{"compound": "MnNa2TeO6", "space_group": "No. 146", "system": "Mn-site vanadium, 1 out of 4", "method": "r2SCAN", "net spin moment of the cell [μB]": 10, "largest spin moment on one atom [μB]": 2.638}
{"compound": "tin zinc sulfide (SnZnS2)", "system": "Zn-site Cu (Cu_Zn) in a sheet, 1 out of 8", "method": "r2SCAN+D3(BJ)-ATM", "net spin moment of the cell [μB]": 1, "largest spin moment on one atom [μB]": 0.259}
{"compound": "LaGe2TaO8", "space_group": "No. 82", "system": "Ge-site Al (Al_Ge) (site 1 of 2), 1 out of 4", "method": "r2SCAN+rVV10", "net spin moment of the cell [μB]": 0.998, "largest spin moment on one atom [μB]": 0.236}
{"compound": "ScMnF5", "space_group": "C2/c", "system": "neutral F interstitial, 28-atom cell", "method": "r2SCAN", "net spin moment of the cell [μB]": 19, "largest spin moment on one atom [μB]": 4.205}
{"compound": "indium gallium aluminum arsenide (InGa3Al2As6)", "space_group": "No. 1", "system": "neutral As vacancy (V_As) (site 6 of 6), simulation box of 24 atoms", "method": "HSE06", "remark": "doubtful", "net spin moment of the cell [μB]": 0.000, "largest spin moment on one atom [μB]": 0.000}
{"compound": "MoSSe", "space_group": "No. 58", "system": "Se-site Br (Br_Se), 1 out of 8", "method": "LDA", "remark": "doubtful", "net spin moment of the cell [μB]": 0.169, "largest spin moment on one atom [μB]": 0.031}
{"compound": "In7N2PAs4", "space_group": "Imm2", "system": "Sn substituting for In (site 1 of 7), 7.14% Sn", "method": "HSE06", "remark": "doubtful", "net spin moment of the cell [μB]": 0.000, "largest spin moment on one atom [μB]": 0.000}
{"compound": "Na3BrI2", "space_group": "No. 71", "system": "neutral Na vacancy (V_Na) (site 2 of 2), simulation box of 30 atoms", "method": "r2SCAN", "remark": "doubtful: the moment doesn't fit the electron count, so bands are partly filled on this k-mesh", "net spin moment of the cell [μB]": 0.500, "largest spin moment on one atom [μB]": 0.077}
{"compound": "ordered GaP0.625As0.375", "space_group": "No. 156", "system": "Ga-site Ge (Ge_Ga) (site 2 of 8), 1 out of 24", "method": "HSE06", "remark": "doubtful", "net spin moment of the cell [μB]": 0.500, "largest spin moment on one atom [μB]": 0.059}
{"compound": "gadolinium yttrium oxide (Gd3YO6)", "space_group": "No. 148", "system": "Y-site Lu (Lu_Y) (site 2 of 2), 1 out of 4", "method": "PBEsol", "net spin moment of the cell [μB]": 84, "largest spin moment on one atom [μB]": 6.846}
{"compound": "MnLaSbO6", "space_group": "No. 149", "system": "neutral O self-interstitial (O_i), simulation box of 27 atoms", "method": "r2SCAN", "net spin moment of the cell [μB]": 9, "largest spin moment on one atom [μB]": 2.805}
{"compound": "Ga3AlNAs3", "space_group": "Pm", "system": "neutral Ga vacancy (site 2 of 3), 32-atom cell", "method": "r2SCAN", "remark": "doubtful: the moment doesn't fit the electron count, so bands are partly filled on this k-mesh", "net spin moment of the cell [μB]": 0.777, "largest spin moment on one atom [μB]": 0.132}
{"compound": "sodium nickel gallium fluoride (Na2NiGaF7)", "space_group": "No. 74", "system": "Na-site Zn (Zn_Na) (site 1 of 2), 1 out of 8", "method": "N12", "remark": "not the ground state", "net spin moment of the cell [μB]": 7, "largest spin moment on one atom [μB]": 1.552}
{"compound": "lithium molybdenum oxide (Li4MoO5)", "space_group": "No. 2", "system": "O-site H (H_O) (site 2 of 5), 1 out of 20", "method": "PBEsol", "net spin moment of the cell [μB]": 1}
{"compound": "barium titanium oxide (Ba2TiO4)", "space_group": "No. 14", "system": "Ba-site Lu (Lu_Ba) (8-fold site), 1 out of 8", "method": "SOGGA", "net spin moment of the cell [μB]": 0.996, "largest spin moment on one atom [μB]": 0.433}
{"compound": "francium cadmium chloride (FrCdCl3)", "space_group": "No. 221", "system": "Cd-site Li (Li_Cd), 1 out of 8", "method": "r2SCAN+rVV10", "remark": "doubtful: the moment doesn't fit the electron count, so bands are partly filled on this k-mesh", "net spin moment of the cell [μB]": 0.869, "largest spin moment on one atom [μB]": 0.043}